crystal  case  method  remark  result
hydroxylated α-cristobalite SiO2(101) with 4.9 single silanols per nm²  reaction O-Fe(C5H5)* + H2 → O-FeH* + CpH (co-reactant's ligand exchange; following O-H* + FeCp2 → O-Fe(C5H5)* + CpH; the grafted Fe is bonded to one O and one OH of the surface), periodic surface cell, 1.63 nm²  transition-state theory on RPBE//r2SCAN+rVV10  r2SCAN+rVV10 missed its lab check on barriers  log10 of the rate of crossing the barrier in s⁻¹ (from the gas at 1 Torr, per free site, 100 °C) -11.3; log10 of the rate of crossing the barrier in s⁻¹ (from the gas at 1 Torr, per free site, 200 °C) -8.1; log10 of the rate of crossing the barrier in s⁻¹ (from the gas at 1 Torr, per free site, 300 °C) -6.1; log10 of the rate of crossing the barrier in s⁻¹ (from the gas at 1 Torr, per free site, 400 °C) -4.6
InP(110) (clean surface)  reaction Sb(CH3)3(g) → Sb(CH3)2* + CH3* (dissociative adsorption; Sb(CH3)2 goes to the P atom and CH3 to the In atom) at two bonded surface atoms (bare In and bare P), slab area 1.47 nm² per cell  transition-state theory on rev-vdW-DF2//r2SCAN+rVV10  r2SCAN+rVV10 missed its lab check on barriers; a higher saddle may lie on the way  log10 of the rate of crossing the barrier in s⁻¹ (from the gas at 1 Torr, per free site, 400 °C) -5.7; log10 of the rate of crossing the barrier in s⁻¹ (from the gas at 1 Torr, per free site, 550 °C) -4.5; log10 of the rate of crossing the barrier in s⁻¹ (from the gas at 1 Torr, per free site, 700 °C) -3.6; log10 of the rate constant of crossing the barrier in s⁻¹ (from the adsorbed state, 400 °C) -1.0; log10 of the rate constant of crossing the barrier in s⁻¹ (from the adsorbed state, 550 °C) 1.4; log10 of the rate constant of crossing the barrier in s⁻¹ (from the adsorbed state, 700 °C) 3.0
H/Ge(111) at a coverage of one H on every top-layer Ge atom  etch step (*Ge)GeH2F + HCl(g) → *GeH + GeH2ClF(g) (HCl breaking the last Ge-Ge back bond), supercell cross-section 1.25 nm²  transition-state theory on HSE06-D3(BJ)//r2SCAN+rVV10  r2SCAN+rVV10 missed its lab check on barriers  log10 of the rate of crossing the barrier in s⁻¹ (from the gas at 1 Torr, per free site, 25 °C) -16.9; log10 of the rate of crossing the barrier in s⁻¹ (from the gas at 1 Torr, per free site, 250 °C) -8.5; log10 of the rate of crossing the barrier in s⁻¹ (from the gas at 1 Torr, per free site, 600 °C) -3.9; log10 of the rate constant of crossing the barrier in s⁻¹ (from the adsorbed state, 25 °C) -12.8; log10 of the rate constant of crossing the barrier in s⁻¹ (from the adsorbed state, 250 °C) -2.2; log10 of the rate constant of crossing the barrier in s⁻¹ (from the adsorbed state, 600 °C) 3.4
AlN(11-20) (clean surface)  reaction GaCl3(g) → GaCl2* + Cl* (dissociative adsorption; GaCl2 goes to the Al atom and Cl to the N atom) at two bonded surface atoms (bare Al and bare N), slab area 1.07 nm² per cell  transition-state theory on HSE06-D3(BJ)//r2SCAN+rVV10  r2SCAN+rVV10 missed its lab check on barriers  log10 of the rate of crossing the barrier in s⁻¹ (from the gas at 1 Torr, per free site, 1350 °C) 3.1; log10 of the rate of crossing the barrier in s⁻¹ (from the gas at 1 Torr, per free site, 1600 °C) 3.0; log10 of the rate constant of crossing the barrier in s⁻¹ (from the adsorbed state, 1100 °C) 2.1; log10 of the rate constant of crossing the barrier in s⁻¹ (from the adsorbed state, 1350 °C) 3.9; log10 of the rate constant of crossing the barrier in s⁻¹ (from the adsorbed state, 1600 °C) 5.2
otherwise clean GaAs(001)-c(4×4)α  reaction H2(g) + Cl* → H* + HCl(g) (exchange with a surface group; the molecule's H atom bonds to the surface group's Cl atom, and the rest of the molecule stays on the surface) at a surface Ga atom, a neighbouring As bears H, the dimer is the middle one of its block, 1.28 nm² cell  transition-state theory on r2SCAN+rVV10  not checked against measurements  log10 of the rate of crossing the barrier in s⁻¹ (from the gas at 1 Torr, per free site, 400 °C) -6.5; log10 of the rate of crossing the barrier in s⁻¹ (from the gas at 1 Torr, per free site, 550 °C) -4.5; log10 of the rate of crossing the barrier in s⁻¹ (from the gas at 1 Torr, per free site, 700 °C) -3.1
2×1-reconstructed 3C-SiC(001) surface, otherwise fully H-terminated  reaction SiHCl3(g) → SiCl3* + H* (dissociative adsorption) at the two atoms of one dimer (bare Si and bare Si), periodic surface cell, 1.52 nm²  transition-state theory on r2SCAN+rVV10  this method missed its lab check on barriers  log10 of the rate of crossing the barrier in s⁻¹ (from the gas at 1 Torr, per free site, 1100 °C) 1.7; log10 of the rate of crossing the barrier in s⁻¹ (from the gas at 1 Torr, per free site, 1350 °C) 1.8; log10 of the rate of crossing the barrier in s⁻¹ (from the gas at 1 Torr, per free site, 1600 °C) 1.9; log10 of the rate constant of crossing the barrier in s⁻¹ (from the adsorbed state, 1100 °C) 11.1; log10 of the rate constant of crossing the barrier in s⁻¹ (from the adsorbed state, 1350 °C) 11.3; log10 of the rate constant of crossing the barrier in s⁻¹ (from the adsorbed state, 1600 °C) 11.4
β-ZrF4(100)  ligand transfer F* + GaCl3 → Cl* + GaFCl2, which hands Cl to a top Zr atom (originally bonded to 6 F), 1.54 nm² cell  transition-state theory on rev-vdW-DF2//r2SCAN+rVV10  r2SCAN+rVV10 missed its lab check on barriers; a higher saddle may lie on the way; the products lie above the transition state  log10 of the rate of crossing the barrier in s⁻¹ (from the gas at 1 Torr, per free site, 150 °C) 4.3; log10 of the rate of crossing the barrier in s⁻¹ (from the gas at 1 Torr, per free site, 250 °C) 3.5; log10 of the rate of crossing the barrier in s⁻¹ (from the gas at 1 Torr, per free site, 350 °C) 2.9; log10 of the rate constant of crossing the barrier in s⁻¹ (from the adsorbed state, 150 °C) 6.4; log10 of the rate constant of crossing the barrier in s⁻¹ (from the adsorbed state, 250 °C) 7.5; log10 of the rate constant of crossing the barrier in s⁻¹ (from the adsorbed state, 350 °C) 8.2
Ge(001)-(2×1) with all other surface sites capped by H  reaction Ge2H6(g) → GeH3* + GeH3* (dissociative adsorption; GeH3 goes to the Ge atom and GeH3 to the Ga atom) at the two atoms of one dimer (bare Ge and bare Ga), periodic surface cell, 2.56 nm²  transition-state theory on RPBE//r2SCAN+rVV10  r2SCAN+rVV10 missed its lab check on barriers  log10 of the rate of crossing the barrier in s⁻¹ (from the gas at 1 Torr, per free site, 300 °C) -6.3; log10 of the rate of crossing the barrier in s⁻¹ (from the gas at 1 Torr, per free site, 400 °C) -5.1; log10 of the rate of crossing the barrier in s⁻¹ (from the gas at 1 Torr, per free site, 500 °C) -4.1
H/Si(110) at a coverage of one H on every top-layer Si atom  etch step (*Si)Si(OH)3 + H2O(g) → *SiH + Si(OH)4(g) (H2O breaking the last Si-Si back bond; once the site has reacted with 2 H2O), supercell cross-section 1.25 nm²  transition-state theory on HSE06-D3(BJ)//r2SCAN+rVV10  r2SCAN+rVV10 missed its lab check on barriers  log10 of the rate of crossing the barrier in s⁻¹ (from the gas at 1 Torr, per free site, 25 °C) -11.5; log10 of the rate of crossing the barrier in s⁻¹ (from the gas at 1 Torr, per free site, 250 °C) -5.9; log10 of the rate of crossing the barrier in s⁻¹ (from the gas at 1 Torr, per free site, 600 °C) -2.9; log10 of the rate constant of crossing the barrier in s⁻¹ (from the adsorbed state, 25 °C) -7.9; log10 of the rate constant of crossing the barrier in s⁻¹ (from the adsorbed state, 250 °C) 0.5; log10 of the rate constant of crossing the barrier in s⁻¹ (from the adsorbed state, 600 °C) 4.9
bare GaP(110)  etch step CCl4(g) → CCl3 (near the surface, with no covalent bond to it) + Cl (on 1 Ga) (CCl4 breaking its C-Cl bond), 1.25 nm² cell  transition-state theory on rev-vdW-DF2//r2SCAN+rVV10  not checked against measurements  log10 of the rate of crossing the barrier in s⁻¹ (from the gas at 1 Torr, per free site, 25 °C) 0.9; log10 of the rate of crossing the barrier in s⁻¹ (from the gas at 1 Torr, per free site, 250 °C) 1.5; log10 of the rate of crossing the barrier in s⁻¹ (from the gas at 1 Torr, per free site, 600 °C) 2.0; log10 of the rate constant of crossing the barrier in s⁻¹ (from the adsorbed state, 25 °C) 5.5; log10 of the rate constant of crossing the barrier in s⁻¹ (from the adsorbed state, 250 °C) 8.7; log10 of the rate constant of crossing the barrier in s⁻¹ (from the adsorbed state, 600 °C) 10.4
OH-terminated amorphous InGaZnO4 (6.9 OH/nm²)  reaction O-SnBr3* + H2O → O-SnBr2(OH)* + HBr (co-reactant's ligand exchange; following O-H* + SnBr4 → O-SnBr3* + HBr; the grafted Sn is bonded to three O of the surface), periodic surface cell, 1.16 nm²  transition-state theory on HSE06-D3(BJ)//r2SCAN+rVV10  r2SCAN+rVV10 missed its lab check on barriers; a lower path may exist; one patch of a glass that a learned potential made; other bonds change too; the barrier may be largely the molecule's release from another site; the products lie above the transition state; the saddle may be that of another motion  log10 of the rate of crossing the barrier in s⁻¹ (from the gas at 1 Torr, per free site, 300 °C) -1.9; log10 of the rate of crossing the barrier in s⁻¹ (from the gas at 1 Torr, per free site, 400 °C) -1.2; log10 of the rate constant of crossing the barrier in s⁻¹ (from the adsorbed state, 100 °C) -8.1; log10 of the rate constant of crossing the barrier in s⁻¹ (from the adsorbed state, 200 °C) -3.5; log10 of the rate constant of crossing the barrier in s⁻¹ (from the adsorbed state, 300 °C) -0.5; log10 of the rate constant of crossing the barrier in s⁻¹ (from the adsorbed state, 400 °C) 1.6
amorphous Al2O3 surface with 7.2 OH nm⁻²  etch step *Al + *OH + HF(g) → *Al-F + H2O(g) (HF turning OH into H2O), 1.11 nm^2 surface supercell  transition-state theory on RPBE//r2SCAN+rVV10  not checked against measurements; a barrierless path may exist; one patch of a glass that a learned potential made; other bonds change too; the products lie above the transition state; the surface is metastable, as it has a lower form  log10 of the rate of crossing the barrier in s⁻¹ (from the gas at 1 Torr, per free site, 600 °C) 1.7; log10 of the rate constant of crossing the barrier in s⁻¹ (from the adsorbed state, 25 °C) 3.9; log10 of the rate constant of crossing the barrier in s⁻¹ (from the adsorbed state, 250 °C) 7.2; log10 of the rate constant of crossing the barrier in s⁻¹ (from the adsorbed state, 600 °C) 8.9